{"compound": "monoclinic ZnCd₃Hg₂O₆", "space_group": "Cm", "method": "MACE-MPA-0 (machine-learned potential)", "remark": "doubtful: the cell and its end members may not have kept one structure", "mixing energy relative to Cd₂HgO₃ and Zn₂HgO₃ in the R3̄m structure [meV per atom]": 16.48}